Computed values

Compound & Space group & System & Functional & Computed band gap [eV] & experiment \\
\hline
Cu$_5$NiSn$_2$ & Amm2 & at 5 GPa & DFT-LDA & 0.00 & - \\
CaF$_2$ & P4/mmm & - & GGA-PBE & 5.16 & CaF2 (Fm-3m): band gap = 12.2 eV \\
Ge$_5$SiN$_8$ & Pm & -1.2% biaxial strain in the (001) plane & r²SCAN & 3.11 & - \\
HfNbTa2Si2 & Amm2 & at 6 GPa & SCAN & 0.00 & - \\